DFT results

Task: estimate the transition-state theory on r²SCAN+rVV10 result for the reaction O-SiHCl(OH)* + H2O → O-SiH(OH)2* + HCl (co-reactant's ligand exchange; following O-H* + SiHCl3 → O-SiHCl2* + HCl and then O-SiHCl2* + H2O → O-SiHCl(OH)* + HCl; the grafted Si is bonded to one O of the surface) on α-cristobalite SiO2(101) with 4.9 single silanols per nm² (1.63 nm² cell) (remark: this method missed its lab check on barriers; a higher saddle may lie on the way).
Answer: log10 reaction rate (s⁻¹ per free site, from the gas, 1 Torr, 100 °C) -3.6, log10 reaction rate (s⁻¹ per free site, from the gas, 1 Torr, 200 °C) -2.6, log10 reaction rate (s⁻¹ per free site, from the gas, 1 Torr, 300 °C) -2.0, log10 reaction rate (s⁻¹ per free site, from the gas, 1 Torr, 400 °C) -1.5, log10 of the rate constant (s⁻¹) for reaction from the adsorbed state at 100 °C -2.2 and log10 of the rate constant (s⁻¹) for reaction from the adsorbed state at 200 °C 0.7